First-principles data

Li-Yb-Pb compound LiYbPb in #187; MACE-MPA-0 (machine-learned potential); enthalpy of formation: -0.48 eV/atom
C16H8F6O6S2 in #2, under an applied pressure of 1 GPa; r2SCAN+D3(BJ); theoretical electronic band gap: 1.91 eV